When BaCaLaNbO<sub>6</sub> (Cm) is calculated with SevenNet-l3i5+D3(BJ) (machine-learned potential) (remark: doubtful: the cell and its end members may not have kept one structure), the mixing enthalpy with respect to C2/m Ba<sub>2</sub>LaNbO<sub>6</sub> and C2/m Ca<sub>2</sub>LaNbO<sub>6</sub> is 13.51 meV per atom.